Compound & Space group & Theory & Remark & Result \\
\hline
Ag(111) deposited on CaSnO$_3$(001) & - & r2SCAN+rVV10 & - & equilibrium interface separation d$_{eq}$ 2.07 Å \\
Sc5Fe2Bi & P4/mmm & r²SCAN & the magnetic order is undecided & largest atomic magnetic moment 0.76 μB; magnetisation μ$_{0M}$ 0.12 T; magnitude of the spin polarization at the Fermi level 44 %; energy by which FM order is favored over the best competing order -6 meV per magnetic atom \\
CdTe(110)/CuInTe$_2$(110) interface & - & r2SCAN+rVV10 with HSE06 band edges & - & valence band step from CuInTe$_2$ to CdTe -0.411 eV; conduction band step from CuInTe$_2$ to CdTe 0.0487 eV \\
AlSb(100) with a hexagonal Co(0001) overlayer, lattice match 4 & - & r2SCAN+rVV10 with HSE06 band edges & this method failed a lab check: a barrier's change between two metals on one substrate & barrier height Φ$_{Bn}$ 1.17 eV; barrier height Φ$_{Bp}$ 0.381 eV \\
In$_{0.4375}$Al$_{0.5}$Ga$_{0.0625}$As/In$_{0.125}$Ga$_{0.875}$As$_{0.125}$Sb$_{0.875}$ on InP(001) & - & HSE06 + spin-orbit coupling & - & conduction band step from In$_{0.4375}$Al$_{0.5}$Ga$_{0.0625}$As to In$_{0.125}$Ga$_{0.875}$As$_{0.125}$Sb$_{0.875}$ 0.227 eV; valence band step from In$_{0.125}$Ga$_{0.875}$As$_{0.125}$Sb$_{0.875}$ to In$_{0.4375}$Al$_{0.5}$Ga$_{0.0625}$As -1.11 eV; calculated E$_g$(In$_{0.4375}$Al$_{0.5}$Ga$_{0.0625}$As) 1.40 eV; calculated E$_g$(In$_{0.125}$Ga$_{0.875}$As$_{0.125}$Sb$_{0.875}$) 0.517 eV \\
α-FeSi$_2$/BP(001) interface & - & r²SCAN & - & interface energy 2.41 J/m^2 \\
F-43m ZnTe(110) on Pm-3m TlCl(110) & - & r2SCAN+rVV10 with HSE06 band edges & - & valence band step from TlCl to ZnTe 1.26 eV; conduction band step from TlCl to ZnTe 1.03 eV \\
Fm-3m Cu(110) on F-43m GaSb(110) & - & r2SCAN+rVV10 & - & closest atomic contact across the interface 2.45 Å; interfacial dipole energy 0.250 eV \\